First-principles data

r²SCAN run on Zr9Ni11 (I4/m) finished: interband ε2 (3 eV) = 17, interband ε2 (5 eV) = 9.8
r²SCAN run on alpha-BaAl2Ge2 finished: absorption of a small sphere in water (400 to 700 nm) = 6.6 μm²/μm³, absorption of a small sphere in water (700 to 1350 nm) = 1.2 μm²/μm³
r²SCAN run on Sc3CuAu2 (P4/mmm) finished: colour CIELAB (L*) = 65, colour CIELAB (a*) = 15, colour CIELAB (b*) = 10, colour CIELAB (C*) = 18
r2SCAN with spin–orbit coupling run on K2Cu(CO3)2 (Fdd2) finished: orbital moments (spins along b, Cu) = 0.023 μB, orbital moments (spins along a, Cu) = 0.026 μB
r²SCAN run on TlHP2O6 (P-1) finished: volume = 15.1 Å³ per atom
r2SCAN+rVV10 run on CdBi2 (I4/mmm) finished: mean Bader basin volume (Cd) = 27.1 Å³, mean Bader basin volume (Bi) = 33.3 Å³
r2SCAN shifted to the HSE06 gap run on CuMgO2 (I4_1/amd) finished: refractive index at 589 nm (across c) = 2.09, refractive index at 589 nm (along c) = 1.86
r²SCAN run on Hf2Al6Ge (C2/m) finished: reflectance (450 nm) = 64 %, reflectance (550 nm) = 62 %, reflectance (633 nm) = 63 %, reflectance (650 nm) = 63 %
r²SCAN run on Rh2NbSn (I4/mmm) finished: mean interband ε2 from 800 to 2500 nm = 28
r²SCAN run on Li3LuSb2 (P-3m1) finished: energy of formation = -0.91 eV per atom
r²SCAN run on Ti6PtSb (Pm-3) finished: calculated band gap with spin-orbit coupling = 0.00 eV
r²SCAN run on CaLaRhPd (Amm2) finished: interband ε2 (0.5 eV) = 44, interband ε2 (0.75 eV) = 47, interband ε2 (1 eV) = 42, interband ε2 (1.25 eV) = 34, interband ε2 (1.5 eV) = 21, interband ε2 (2 eV) = 18